Calculations on Na2Mo3Se4 [P-1] with HSE yield a theoretical Eg of 1.79 eV. With r2SCAN+rVV10, we obtain for Zn6In5GaAs6Te6 [Pmm2] a density ρ of 5.64 g/cm^3, an E_hull (compound itself excluded from the hull) of 13 meV per atom and a cohesive energy of 2.93 eV atom⁻¹. With HSE, we obtain for PbHgCd4O4(BO3)2 [Pnma] a theoretical Eg of 1.79 eV. With r²SCAN, we obtain for Nb4MoO13 [Pm] a theoretical Eg of 0.10 eV. Calculations on a neutral missing O atom in CaIrO4 [P2_1] (under oxygen-rich conditions) with r²SCAN yield a formation energy of 1.79 eV. Calculations on LiYMo6Se8 [P1] with r²SCAN yield a bulk modulus K of 69 GPa. With r2SCAN+U, we obtain for Mg5MnO6 [C2/m] a maximum atomic magnetic moment μ_max of 4.22 Bohr magnetons, a saturation magnetization of 0.00 T and an energy change from FM to the most stable non-FM ordering of -1 meV per magnetic atom. Calculations on the NaTl2Cd(PO4)3 (110) surface [C2/c] with band alignment in G0W0 (on r2SCAN's bands) yield a G0W0 ionization potential of 8.91 eV and an electron affinity χ of the lowest-energy surface from G_0W_0 of 4.73 eV. Calculations on BiTeSe4 [P2/m] with optB86b-vdW yield an enthalpy of formation of -0.09 eV atom⁻¹. Calculations on barium diselenide (BaSe2) [C2/c] with r2SCAN+rVV10 yield a theoretical Eg of 1.03 eV. With r²SCAN, we obtain for CuPtS2 [P2/m] a volume per atom of 17.7 Å3/atom. Calculations on the Ir2CuB (010) surface [Cmcm] with r²SCAN yield a work function Φ of 4.52 eV. Calculations on a (10-14) slab of soda niter (sodium nitrate) with r2SCAN+rVV10 yield a surface energy σ of 0.29 J m⁻². Calculations on Th3As4 [I-43d] with DFT-LDA yield an enthalpy of formation of -1.36 eV atom⁻¹. Calculations on Mg2GeSiN4 [Pc] with HSE yield a theoretical Eg of 4.93 eV. Calculations on Ca2SnO4 [Pbam] with DD-RSH-CAM with spin-orbit coupling yield an offset of the lowest direct gap above the band gap calculated with DD-RSH-CAM of 0.19 eV. Calculations on the InTi4N3 (10-12) surface [P6_3/mmc] with r²SCAN yield a surface energy σ of 1.94 J m⁻². Calculations on La2CuN2 [I4/mmm] with r²SCAN yield an E_surf for the lowest-energy termination of the most easily formed face of 0.85 J m⁻² and a work function of the most stable termination of the lowest-energy surface of 1.99 eV. With r2SCAN+U+rVV10, we obtain for a (110) slab of sodium cuprate(III) (NaCuO2) [Cmcm] a surface energy σ of 0.41 J m⁻². Calculations on BiIn15Se8S16 [Cm] with HSEsol yield a density ρ of 4.17 g/cm^3. With r2SCAN+rVV10, we obtain for Sr2InSb2F [P4_2/mcm] an enthalpy of formation of -1.62 eV atom⁻¹. Calculations on Mn3Fe3BP2 [P-62m] (elements: metals) with r²SCAN yield an energy cost of the most favourable interchange of two atoms of different species of 0.53 eV. Calculations on nickel tantalate (NiTa2O6) [P321] with r2SCANh yield a theoretical Eg (direct) of 4.15 eV, a theoretical SOC-corrected band gap of 4.01 eV, a density ρ of 8.78 g/cm^3 and an E_hull (compound itself excluded from the hull) of -39 meV per atom. With r²SCAN, we obtain for Cs2NaYH6 [Fm-3m] a density ρ of 3.22 g/cm^3, an E_hull (compound itself excluded from the hull) of 64 meV per atom and a cohesive energy of 2.44 eV atom⁻¹.